GGA-PBE run on ordered Rb0.25K0.75Br (Pm-3m) finished: mixing energy relative to KBr and RbBr in the Fm-3m structure = 5.969 meV atom⁻¹